Simulation summary

gas-phase elimination of atomic fluorine from SiF$_3$(O$_2$CH)⁺ yielding SiF$_2$(O$_2$CH)⁺ by ωB97M-V//ωB97X-D3(BJ) (remark: not checked against measurements) → dissociation energy at 0 K 2.66 eV
a-C:H (36 at.% H, C$_{96}$H$_{54}$), one CO2 molecule, one cell's permeation bottleneck, inside a ring of 17 C, center 1.46 Å from the nearest original glass atom position, tightest contact 1.98 Å from O to H by r2SCAN on r2SCAN+rVV10 geometries (remark: not checked against measurements; the glass is a bond-switching model; for the intact gas, which may also react with the glass) → barrier to permeation (highest point of the easiest path through the glass, relative to the free gas) 2.25 eV, barrier to diffusion (highest point of the easiest path through the glass, relative to the lowest site) 2.16 eV
the gas-phase ion-pair formation e⁻ + Sn(SH) → Sn⁺ + SH⁻ + e⁻ by PBE0-D3(BJ)//ωB97X-D3(BJ) (remark: not checked against measurements) → thermochemical threshold energy at 0 K 7.98 eV
Si-terminated IrSi(011) slab (axes b < a < c) carrying adsorbed SiH$_3$SiH$_2$ by rev-vdW-DF2 (remark: an adsorbate has partly split) → shortest bond from adsorbate Si to surface Ir 2.33 Å, shortest bond from adsorbate Si to surface Si 2.50 Å, shortest bond from adsorbate H to surface Si 1.70 Å, longest Si-H bond length within the adsorbate 1.67 Å, Si-Si bond length within the adsorbate 2.74 Å
the aqueous cleavage of the Si-Si bond of Si(OSiH3)3-SiH3 (a cluster model of silicon under its native oxide) by OH⁻, 3 further explicit waters, etchant at 1 mol/L, associative path by ωB97M-V/C-PCM//B3LYP-D4 (remark: this method missed its lab check) → Gibbs energy of the reactant complex relative to the separated reactants (25 °C) 48.0 kJ/mol, Gibbs energy of the first transition state relative to the separated reactants (Si-O forms and H transfer, 25 °C) 43.2 kJ/mol, Gibbs energy of the first intermediate relative to the separated reactants (adduct, 25 °C) -2.9 kJ/mol, Gibbs energy of the second transition state relative to the separated reactants (Si-Si breaks, 25 °C) 20.9 kJ/mol, Gibbs energy of the second intermediate relative to the separated reactants (with the bond broken and a new group on the center, 25 °C) -20.1 kJ/mol, Gibbs energy of the product complex relative to the separated reactants (25 °C) -130.0 kJ/mol
gas-phase dissociative ionization e⁻ + InMeBr → InBr + CH3⁺ + 2 e⁻ by PBE0-D3(BJ)//ωB97X-D3(BJ) (remark: not checked against measurements) → thermochemical threshold energy at 0 K 10.64 eV
gas-phase dissociation HfCl(NMe2)3 → HfCl(NMe2)2 + NMe2 by B2GP-PLYP-D3(BJ)//ωB97X-D3(BJ) (remark: not checked against measurements) → bond dissociation energy at 0 K 4.30 eV
detachment of acac from SiH$_3$ in SiH$_3$OC(CH$_3$)(CHC(CH$_3$)(O))* on Ru(10$\bar{1}$5), with both fragments remaining adsorbed, acac: acetylacetonate by r2SCAN+rVV10//rev-vdW-DF2 (remark: the same calculation in rev-vdW-DF2 missed its lab check; it probably has a faster way to split; only an estimate, as no saddle converged; a reactant or product has no intact minimum) → energy of the transition state relative to the gas-phase reactant -2.54 eV
surface decomposition of AlClF* to AlF* + Cl* on the Al termination of Al$_3$Ti(110) by r2SCAN+rVV10//rev-vdW-DF2 (remark: this method puts whole depositions too far uphill) → reaction energy (each species adsorbed separately) 0.52 eV
clean (110) surface of tungsten, (cyclopentadienyl)tris(dimethylamido)hafnium adsorbed on a full inhibitor layer of benzaldehyde (bound by benzaldehyde → C7H5O* + ½ H2; 2.0 per nm²), 1.48 nm² of surface per supercell by rev-vdW-DF2//r2SCAN+rVV10 (remark: not checked against measurements) → molecular adsorption energy (negative if bound) -0.80 eV
TiO$_2$ (anatase, 8 f.u.) with Ba on 1 of the Ti sites and F on 2 of the O sites, lowest-energy configuration found, zero stress by PBEsol (remark: the same calculation in r2SCAN+rVV10 missed its lab check; the rutile cell is partly reconstructed; these methods wrongly put other TiO2 phases below rutile) → energy relative to the rutile phase -144.4 meV per formula unit
gaseous SeO2Br2, name: dibromodioxoselenium by r2SCAN-D4//ωB97X-D3(BJ) (remark: not checked against measurements; the ion is at best metastable) → adiabatic ionization energy 10.83 eV
dissociation of adsorbed SiH$_2$F into adsorbed SiHF and H on Rh(211) by harmonic transition-state theory on optB88-vdW//rev-vdW-DF2 (remark: the same calculation in rev-vdW-DF2 missed its lab check on barriers; a bond is so stretched that an adsorbate may be little more than its pieces) → log10 of the forward rate constant in s⁻¹ (200 °C) 13.0, log10 of the forward rate constant in s⁻¹ (300 °C) 13.1, log10 of the forward rate constant in s⁻¹ (400 °C) 13.1
low-density a-InGaZnO$_4$ model with ρ = 5.53 g·cm⁻³, O atom (bonded to 1 In, 1 Ga and 2 Zn; 2.61 Å from the defect) at an O vacancy (charge +2; the missing O was bonded to 1 In and 2 Ga; nearest metals In at 2.3 Å, Ga at 2.5 Å, Zn at 2.9 Å, Ga at 3.1 Å and Ga at 3.5 Å) by HSE06 on r2SCAN geometries (remark: such values missed their lab check; a learned potential made the glass) → quadrupole coupling C_Q of ¹⁷O 1.82 MHz
t-phase HfO$_2$ (P42/nmc) with 3.12% Be (cation-site basis) and 1.56% compensating O vacancies (O-site basis), fully relaxed Hf$_{31}$BeO$_{63}$ supercell, one special quasi-random structure by r²SCAN (remark: not checked against measurements; the tetragonal cell is distorted, and is tetragonal only on average) → shortest edge of the pseudocubic cell 5.062 Å, middle edge of the pseudocubic cell 5.069 Å, longest edge of the pseudocubic cell 5.191 Å
the gas-phase ion-pair formation e⁻ + CoCp(CO)(PH3) → CoCp(CO)⁻ + PH3⁺ + e⁻ by r2SCAN-D4//ωB97X-D3(BJ) (remark: not checked against measurements; the double hybrid and the other functionals disagree) → thermochemical threshold energy at 0 K 9.90 eV
CH$_3$CH* → CH$_3$* + CH* on Al/Rh-terminated RhAl(110) by harmonic transition-state theory on rev-vdW-DF2 (remark: this method missed its lab check on barriers) → log10 of the forward rate constant in s⁻¹ (200 °C) -0.8, log10 of the forward rate constant in s⁻¹ (300 °C) 1.7, log10 of the forward rate constant in s⁻¹ (400 °C) 3.4, log10 of the backward rate constant in s⁻¹ (300 °C, per site at unit coverages) 4.6
polar orthorhombic (Pca21) ZrO$_2$ with Al on 12.5% of the cation sites and F on 6.25% of the anion sites, fully relaxed Zr$_{28}$Al$_4$O$_{60}$F$_4$ supercell, one special quasi-random structure by HSE06 (remark: not checked against measurements; the polar phase is strongly distorted; a more distorted form of the stress-free polar phase is lower) → lattice constant a 5.346 Å, lattice constant b 4.995 Å, lattice constant c 5.078 Å
gaseous HfCp2H2, name: bis(cyclopentadienyl)dihydridohafnium by ωB97X-D3(BJ) → H-Hf-H angle 104 degrees
amorphous In-Zn oxide (In:Zn = 1:3), O atom (bonded to 1 In and 3 Zn; 2.81 Å from the defect) at interstitial H (charge -1; as H on metal; nearest metals Zn at 1.7 Å, Zn at 1.8 Å, In at 2.7 Å, Zn at 2.7 Å and Zn at 2.9 Å) by HSE06 on r2SCAN geometries (remark: such values missed their lab check; a learned potential made the glass; usually not the lowest form at this charge) → quadrupole coupling C_Q of ¹⁷O 1.71 MHz
a-InGaZnO (In:Ga:Zn = 3:1:1), In atom (bonded to 7 O; 3.96 Å from the defect) at an O vacancy holding two H (charge 0; as two H on metals; the missing O was bonded to 2 In and 2 Zn; nearest metals Zn at 1.9 Å, In at 2.2 Å, Zn at 2.5 Å, In at 2.5 Å and Zn at 3.0 Å) by LAK on r2SCAN geometries (remark: such values missed their lab check, which had only other elements; a learned potential made the glass; the sign means little, as η is near 1) → quadrupole coupling C_Q of ¹¹⁵In 145 MHz
amorphous-phase Mo$_{65}$C$_{35}$, melt-quench model by LDA on PBEsol geometries (remark: some light atoms bonded to each other; a learned potential made the glass) → density of states at the Fermi level 0.56 states/(eV atom)
ZnTe, Mg interstitial (Mg$_{\mathrm{i}}$), Δμ$_i$ = 0 for all elements, relative to the elemental phases by HSE06 (remark: a lower state may be missing; the guest may have taken a host atom's site; not checked against measurements) → formation energy with Fermi level at valence band top (charge 0) 1.71 eV
wurtzite Al$_{0.67}$Sc$_{0.33}$N with Zn on 2.08% of the cation sites and O on 2.08% of the anion sites, fully relaxed, single Al$_{31}$Sc$_{16}$ZnN$_{47}$O SQS, single domain by PBEsol (remark: not checked against measurements) → piezoelectric constant e33 2.98 C/m², piezoelectric constant e31 -0.80 C/m², piezoelectric constant e15 -0.26 C/m², piezoelectric constant e31,f of a clamped film -3.09 C/m²
clean MgO(100), C atom (in C2H6N; bonded to 3 H and N; one of 2 alike) of the adsorbed product of the step SiMe3(NMe2) → SiMe3* + NMe2*, at a coverage of 0.71/nm² by HSE06 ΔSCF on r2SCAN+rVV10 geometries (remark: not checked against measurements; the product may have lower forms) → core-level C 1s binding-energy shift (relative to C bonded to 3 H and N in gaseous SiMe3(NMe2)) -2.27 eV
Cu (Fm$\bar{3}$m), Cu-site Be at the energy barrier top for 1/6[11$\bar{2}$] shear on (111) by PBEsol on r2SCAN geometries (remark: not checked against measurements) → segregation energy (on the site nearest the fault plane, negative if bound) -0.020 eV
Y$_3$Pd$_2$Si$_3$ (Cmcm), crystal structure from r²SCAN, cell edges a, b, c in order of increasing length by r2SCAN + Boltzmann transport with a constant mean free path (remark: this method missed its lab check; so anisotropic that a polycrystal's value can lie far from the mean) → apparent carrier density from the size of the mean Hall coefficient at 295 K 1.50 ×10²² cm⁻³, Hall mobility at 295 K per nm of mean free path 1.28 cm²/(V s)
gaseous Co(CO)2(NO)(N2), name: dicarbonyl(dinitrogen)(nitrosyl)cobalt by B2GP-PLYP-D3(BJ)//ωB97X-D3(BJ) → vertical ionization energy 7.73 eV
the gas-phase dissociative ionization e⁻ + SnMe(NMe2)3 → Sn(NMe2)3 + CH3⁺ + 2 e⁻ by B2GP-PLYP-D3(BJ)//ωB97X-D3(BJ) (remark: not checked against measurements) → thermochemical threshold energy at 0 K 12.36 eV
gas-phase reaction HfF(OMe)3 → HfF(OMe)2 + OMe by a collision-limit estimate on CCSD(T)//PBE0-D3(BJ) (remark: not checked against measurements) → log10 of an upper bound on the high-pressure rate constant in s⁻¹ (200 °C) -35.4, log10 of an upper bound on the high-pressure rate constant in s⁻¹ (300 °C) -25.7, log10 of an upper bound on the high-pressure rate constant in s⁻¹ (400 °C) -18.8
first transition state in the aqueous cleavage of the Si-C bond of SiF3-CH(SiH3)2 (a cluster model of SiC or SiCO) by acid hydrolysis with H3O⁺, 3 further explicit waters, etchant at 1 mol/L, associative path; at this point: Si-O forms and 2 H transfers by ωB97M-V/SMD//B3LYP-D4 → Si-C Wiberg bond order (bond to the leaving group) 0.75, intrinsic atomic orbital charge on the central Si 1.92 e, intrinsic atomic orbital charge on the leaving C -1.30 e, Si-O Wiberg bond order (forming bond) 0.41
second intermediate in the aqueous cleavage of the Si-N bond of Si(OH)3-NHSiH3 (a cluster model of silicon nitride) by water (helped by ethylenediamine), 3 further explicit waters, etchant at 1 mol/L, associative path; at this point: adduct by ωB97M-V/SMD//B3LYP-D4 → Si-N Wiberg bond order (bond to the leaving group) 0.35, intrinsic atomic orbital charge on the central Si 1.84 e, intrinsic atomic orbital charge on the leaving N -0.93 e